Compound & Symmetry & Case & Theory & Result & experiment \\
\hline
LaOBr$_3$ & #4 & - & r²SCAN+rVV10 & calculated Kane energy of the transition across the least direct gap 0.00 eV & - \\
SnGeO3 & R-3 & - & DFT (r2SCAN) & volume 15 Å³/atom & - \\
PbGa2O4 & Ama2 & - & hybrid DFT (HSE06) & calculated least direct gap 4.80 eV & - \\
Hg$_2$GeO$_4$ & #70 & - & hybrid DFT (HSE06) & calculated least direct gap 2.84 eV; density 8.10 g/cm³; energy above competing phases -6 meV/atom & - \\
CaSbS$_2$I & #12 & - & r²SCAN+rVV10 & volume 28 Å³/atom & - \\
KAuTe & #51 & - & hybrid DFT (HSE06) & calculated least direct gap 2.13 eV & - \\
TlGa(SO$_4$)$_2$ & #147 & - & DFT (r2SCAN) & electronic permittivity 2.84; lowest optical vibration at Γ 42 cm⁻¹; highest vibration at Γ, with the longitudinal shift 1263 cm⁻¹ & - \\
Li$_2$InPb & #225 & - & DFT (r2SCAN) & calculated band gap 0.0 eV & - \\
BaSnOTe & P4/nmm & - & DFT (r2SCAN) & density 5.53 g/cm³; energy above competing phases 219 meV/atom; cohesive energy 4.16 eV/atom & - \\
NbSe2Br2 & P-1 & - & hybrid DFT (HSE06) & calculated band gap 1.7 eV & - \\
CuSiB6 & Cmce & - & DFT (r2SCAN) & calculated band gap 1.0 eV & - \\
niobium phosphide (NbP) & #187 & - & DFT-PBEsol & phonon-limited resistivity at 300 K along the best direction 16.23 μΩ cm; ratio of the highest to the lowest resistivity by direction 1.99 & - \\
Ge(TeO3)2 & P21 & - & hybrid DFT (HSE06) & calculated least direct gap 4.53 eV & - \\
CdZrO3 & R3c & temperature: 300 & Boltzmann equation in r²SCAN & mean lattice thermal conductivity in r2SCAN at 300 K 5.75 W/(m K) & - \\
LaHfP$_2$ & #166 & - & DFT (r2SCAN) & energy of formation -1.6 eV/atom & - \\
FeSeS & #198 & - & r²SCAN, of the electrons alone & refractive index 4.064; birefringence 0.000 & - \\
NbO$_2$I & #99 & - & r²SCAN+rVV10 & lowest optical vibration -158 cm⁻¹; highest vibration at Γ, with the longitudinal shift 803 cm⁻¹ & - \\
Heusler ScNi$_2$Al & - & - & phonons alone in r²SCAN, at 300 K & mean free path of electrons at 300 K in r2SCAN 7.3 nm & - \\
LiMg$_4$Sn$_2$B$_6$ & #164 & - & r²SCAN+rVV10 & energy above competing phases 61 meV/atom; states at Fermi level 0.26 per eV per atom & - \\
ScRuSb & #62 & - & DFT (r2SCAN) & net moment 0.0 μB/atom & - \\
NaCl-type yttrium monophosphide & - & - & DFT (r2SCAN) & density 4.34 g/cm³; energy above competing phases -270 meV/atom; cohesive energy 5.62 eV/atom; states at Fermi level 0.07 per eV per atom & density 4.32 g/cm³ (X-ray), cohesive energy 1051 kJ/mol (heats of formation) \\
CsK$_2$As$_7$P$_4$ & #14 & - & r²SCAN+rVV10 & net moment 0.0 μB/atom & - \\
potassium disilicate (K$_2$Si$_2$O$_5$) & #9 & - & hybrid DFT (HSE06) & calculated least direct gap 6.17 eV & - \\
In2Ga4O9 & C2/m & - & r²SCAN, averaged at 300 K & mean hole mass 4.73 mₑ & - \\
CaSnN2 & P63/mmc & - & DFT (r2SCAN) & volume 13 Å³/atom & - \\
CuAuH$_2$S$_2$ & #13 & - & r²SCAN+D4 & volume 16 Å³/atom & - \\
Hg$_6$In$_5$ & #123 & - & isotropic Eliashberg theory in PBEsol & superconducting temperature by isotropic Eliashberg theory 4.9 K & - \\
Pd$_6$Tl$_2$B & #225 & - & DFT (r2SCAN) & energy of formation -0.3 eV/atom & - \\
La2Ni2I & P-1 & - & DFT (r2SCAN) & phonon-limited resistivity at 300 K along the best direction in r2SCAN 91.55 μΩ cm; ratio of the highest to the lowest resistivity by direction in r2SCAN 4.55; phonon-limited resistivity at 77 K by Ziman's formula in r2SCAN 27.70 μΩ cm; rise of the phonon-limited resistivity with temperature at 300 K in r2SCAN 0.347 % per K; Drude lifetime of the electrons at 300 K in r2SCAN 9.6 fs; plasma energy in r2SCAN 1.94 eV & - \\
Na$_2$Sr(CO$_3$)$_2$ & #148 & - & DFT (r2SCAN) & energy of formation -2.1 eV/atom & - \\
rhombohedral Al4C3 & R-3m & - & r²SCAN+rVV10 & density 2.99 g/cm³; energy above competing phases -225 meV/atom; cohesive energy 5.67 eV/atom & density 2.95 g/cm³ (hexagonal, 298 K) \\
Rb3AgO & P63/mmc & - & hybrid DFT (HSE06) & calculated band gap 1.9 eV & - \\